First-principles data

crystal	system	method	remark	result
zinc-blende aluminium arsenide	phosphorus interstitial, at the energy minimum of the migration path	HSE06 hybrid DFT	a rival form or path lies close; a doubtful electronic state; not checked against measurements	Ω$_{rel}$ for q = +1 with E$_{F}$ at the valence-band maximum 20.9 Å^3; Ω$_{rel}$ for q = +1 with E$_{F}$ at the conduction-band minimum 17.4 Å^3
Li + Au system (two neutral atoms in free space)	lowest-energy state found, with respect to the isolated atoms	scalar-relativistic r2SCAN	not checked against measurements	pair potential V(r) at r = 0.4 Å 745.5 eV; pair potential V(r) at r = 0.45 Å 534.6 eV; pair potential V(r) at r = 0.5 Å 391.3 eV; pair potential V(r) at r = 0.6 Å 221.5 eV; pair potential V(r) at r = 0.7 Å 132.3 eV; pair potential V(r) at r = 0.8 Å 81.40 eV
surface reaction CH$_{2}$CHCHO_ads → CHCHCHO_ads + H_ads on single-crystal Cu(111)	-	harmonic transition-state theory on RPBE//rev-vdW-DF2	the reactant is unbound in this method, so this means little	log10 of the forward rate constant in s⁻¹ at 200 °C 2.6; log10 of the forward rate constant in s⁻¹ at 300 °C 4.5; log10 of the forward rate constant in s⁻¹ at 400 °C 5.9
TaCl$_{5}$ adsorbed on the clean Ru(0001) surface	associative (non-dissociative) adsorption at 0.99 nm⁻²	r2SCAN+rVV10	this method missed its lab check	adsorption energy, defined as E(adsorbate/surface) − E(surface) − E(free adsorbate) -4.08 eV